AlH(CH$_{3}$)$_{2}$Cl* dissociating to AlH(CH$_{3}$)$_{2}$* + Cl* on Al/Cu-terminated η2-CuAl(001) (b < c < a); optB88-vdW//rev-vdW-DF2 (remark: the same calculation in rev-vdW-DF2 missed its lab check); activation barrier relative to the adsorbed reactant 0.33 eV
RuCl4* → RuCl3* + Cl* on the Al-terminated RuAl(100) surface with 2.8 CH3CH(CH2)CH3/nm² preadsorbed, 1.07 nm² cell; r2SCAN+rVV10//rev-vdW-DF2 (remark: the same calculation in rev-vdW-DF2 missed its lab check on clean surfaces' barriers; the layer rearranges into a higher form than its reference, and a lower one may exist; may be bound too weakly, as this method favours another spin); activation barrier relative to the adsorbed reactant 0.41 eV
reaction Al(CH$_{3}$)$_{3}$F* → Al(CH$_{3}$)$_{3}$* + F* on Al-terminated D023-ZrAl$_{3}$(110); r2SCAN+rVV10//rev-vdW-DF2 (remark: the same calculation in rev-vdW-DF2 missed its lab check); activation barrier relative to the adsorbed reactant 1.10 eV
reaction Zn(C$_{2}$H$_{5}$)$_{2}$* → Zn(C$_{2}$H$_{5}$)* + C$_{2}$H$_{5}$* on Mo(110) precovered with 2.3 acac per nm², 1.75 nm² cell, acac: acetylacetonate; rev-vdW-DF2 (remark: this method missed its lab check on clean surfaces' barriers; it may split as it lands; the layer has a lower arrangement that the search missed); activation barrier relative to the adsorbed reactant 0.23 eV
reaction Si3H8* → SiH3SiH2SiH2* + H* on Si-terminated IrSi(011) (axes b < a < c) precovered with 2.5 CH2CHCH2 per nm², 1.57 nm² cell; rev-vdW-DF2 (remark: this method missed its lab check on clean surfaces' barriers; it may split as it lands; the saddle has no imaginary mode on a rigid slab; the layer rearranges into a higher form than its reference, and a lower one may exist; the saddle is mainly another motion than the bond's breaking); activation barrier relative to the adsorbed reactant 0.53 eV
elementary step CH$_{3}$CH(CH$_{3}$)OH* → CH$_{3}$CH(CH$_{2}$)OH* + H* over Ru(0001) in the presence of 1.3 adsorbed PhEt molecules per nm², 1.59 nm² cell, PhEt: ethylbenzene; optB88-vdW//rev-vdW-DF2 (remark: the same calculation in rev-vdW-DF2 missed its lab check on clean surfaces' barriers); activation barrier relative to the adsorbed reactant 0.85 eV
surface reaction AlHI* → AlI* + H* over θ-CuAl$_{2}$(101) (Al/Cu termination); rev-vdW-DF2 (remark: this method missed its lab check; the saddle has no imaginary mode on a rigid slab); activation barrier relative to the adsorbed reactant 0.26 eV
reaction Co(acac)3* → Co(CH3C(O)CHC(CH2)O)(acac)2* + H* on Si-terminated CoSi2(111) precovered with 4.0 CH3 per nm², 1.49 nm² cell, acac: acetylacetonate; r2SCAN+rVV10//rev-vdW-DF2 (remark: the same calculation in rev-vdW-DF2 missed its lab check on clean surfaces' barriers); activation barrier relative to the adsorbed reactant 1.03 eV; apparent activation barrier, referenced to the gas-phase reactant 0.19 eV
the reaction Ni(iPr-dad)2* → Ni(iPr-dad)* + iPr-dad* on Al/Ni-terminated NiAl(110) precovered with 7.3 CH3 per nm², 1.64 nm² cell, iPr-dad: 1,4-diisopropyl-1,4-diazabutadiene; RPBE//rev-vdW-DF2 (remark: the reactant is unbound in this method, so this means little); activation barrier relative to the adsorbed reactant 2.28 eV
dissociation of adsorbed HCl into adsorbed Cl and H on Al-terminated Al$_{3}$Ti(110) precovered with 11.4 Cl per nm², 1.4 nm² cell; rev-vdW-DF2 (remark: this method missed its lab check on clean surfaces' barriers; the surface itself rearranges; the layer rearranges into a lower form than its reference; an adsorbed state may be short-lived; the layer has a lower arrangement that the search missed; counts from the reactant's rearranged layer; the top may be too high, as its layer is in a higher form than the reactant's; may include a further rebuilding of the surface); activation barrier relative to the adsorbed reactant 0.50 eV; reverse activation barrier from the separately adsorbed products 1.23 eV
SiF$_{3}$* → SiF$_{2}$* + F* on Ir(100); RPBE//rev-vdW-DF2; activation barrier relative to the adsorbed reactant 1.36 eV
CH$_{3}$C(CH$_{2}$)O* → CH$_{2}$C(CH$_{2}$)O* + H* on Pt(111); rev-vdW-DF2 (remark: this method missed its lab check); activation barrier relative to the adsorbed reactant 0.73 eV